According to PBEsol, SiO2: α-quartz with 1 B, 1 Na and 1 H added, and 1 O removed, in charge state +2, structure ffbf5c has a net change in energy since the start of -3.34 eV.